- Rb7CuAu4O2 in Immm, #71: r²SCAN average volume per atom 30.7 A^3/atom